Simulation summary

| Crystal | Space group | Case | Functional | Remark | Result |
|---|---|---|---|---|---|
| GaAs | F-43m, no. 216 | isotropic in-plane tensile strain, (110) orientation, out-of-plane lattice spacing optimized | DFT (r2SCAN) | - | distance between the Ga-As neighbours that the load stretches most (at 0% biaxial strain) 2.455 Å; distance between the Ga-As neighbours that the load stretches most (at 0.8% biaxial strain) 2.470 Å; distance between the Ga-As neighbours that the load stretches most (at 2% biaxial strain) 2.493 Å; distance between the Ga-As neighbours that the load stretches most (at 4% biaxial strain) 2.535 Å; distance between the Ga-As neighbours that the load stretches most (at 6% biaxial strain) 2.579 Å; distance between the Ga-As neighbours that the load stretches most (at 8% biaxial strain) 2.626 Å |
| H interstitial in amorphous In2O3 | - | model 2 (180 atoms/cell) | HISS | a learned potential made the glass; the activation energy is too high, to judge by measurements | long-range migration barrier from the deepest site (charge +1) 1.47 eV |
| Pca2₁ HfO2 with 3.12% Pb on cation sites, compensated by vacancies on 1.56% of O sites | - | no applied stress, one SQS realization with cell contents Hf31PbO63 | r²SCAN+rVV10 | - | effective coordination number of Pb 5.9; mean bond length of Pb 2.418 Å; effective coordination number of Hf 6.7; mean bond length of Hf 2.129 Å; effective coordination number of O 3.4; mean bond length of O 2.130 Å |
| gaseous NbS | - | name: niobium monosulfide | binary-encounter-Bethe (BEB) theory on Hartree-Fock orbitals with an ωB97M-V threshold | not checked against measurements; Hartree-Fock's electronic state may differ from DFT's | total electron-impact ionization cross section at 50 eV 10.5 Å²; total electron-impact ionization cross section at 70 eV 10.3 Å²; total electron-impact ionization cross section at 100 eV 9.52 Å²; total electron-impact ionization cross section at 200 eV 7.07 Å²; total electron-impact ionization cross section at 500 eV 3.96 Å²; total electron-impact ionization cross section at 1000 eV 2.36 Å² |